Simulation summary

According to r2SCAN, Cd₂(CN₂)F₂ (C2/m) has a net magnetic moment of 0.00 μB/atom.
According to r2SCAN+rVV10, Rb2KInCl6 (Fm-3m) has a net magnetic moment of 0.00 μB/atom.
At the r2SCAN level, the Li-Sc-Cu-Ga compound LiScCuGa (F-43m) shows a net magnetic moment of 0.00 μB/atom.
At the r2SCAN level, the Zr-Cr-Al compound ZrCrAl (Cmcm) shows a net magnetic moment of 0.00 μB/atom.
According to r2SCAN+U, Sr2MnTeO6 (Fm-3m) has a net magnetic moment of 0.00 μB/atom.
At the r2SCAN+U level, cesium tantalum vanadium bromide (Cs₂TaVBr₆) (P-3m1) shows a net magnetic moment of 0.00 μB/atom.
According to r2SCAN, the Mn-Fe-Co compound Mn₃Fe₄Co (P4/nmm) (remark: the magnetic order is undecided) has a net magnetic moment of 0.00 μB/atom.
According to r2SCAN, K3U4O12 (P4mm) has a net magnetic moment of 0.00 μB/atom.
According to PBEsol, magnesium rhenium nitride (Mg₄ReN₅) (P-1) has a net magnetic moment of 0.00 μB/atom.
According to r2SCAN, YMoIBr₅ (F222) (remark: the magnetic order is undecided) has a net magnetic moment of 0.38 μB/atom.
At the r2SCAN level, antiperovskite La₃AlC shows a net magnetic moment of 0.00 μB/atom.
At the r2SCAN+rVV10 level, manganese tin telluride (Mn₄SnTe₅) (C222₁) shows a net magnetic moment of 0.50 μB/atom.
According to r2SCAN+rVV10, Ni₂SBr₂ (P-3m1) has a net magnetic moment of 0.00 μB/atom.
According to r2SCAN, lanthanum gold silicide (LaAuSi) (I4₁md) has a net magnetic moment of 0.00 μB/atom.
According to r2SCAN, Ca2LuVO6 (P21/c) has a net magnetic moment of 0.00 μB/atom.
According to rev-vdW-DF2, Rb2SnGeF6 (Pm) has a net magnetic moment of 0.00 μB/atom.
At the r2SCAN level, TaNi2Be3 (P6/mmm) shows a net magnetic moment of 0.00 μB/atom.
According to PBE, Rb₄EuSi₂Te₆ (C2) has a net magnetic moment of 0.54 μB/atom.
At the r2SCAN level, β-NaLiSO4 (P31c) shows a net magnetic moment of 0.00 μB/atom.
According to PBE, TcO₃F (P2₁/c) has a net magnetic moment of 0.00 μB/atom.
According to r2SCAN, KHgCd (Imm2) has a net magnetic moment of 0.00 μB/atom.
At the r2SCAN+rVV10 level, potassium beryllium fluoride (K₂BeF₄) (Fd-3m) shows a net magnetic moment of 0.00 μB/atom.
According to r2SCAN, the Lu-Cu-Ag compound LuCu₄Ag (F-43m) has a net magnetic moment of 0.00 μB/atom.
At the PBE level, hafnium tantalum carbide (HfTa₄C₅) (P6₃/mmc) shows a net magnetic moment of 0.00 μB/atom.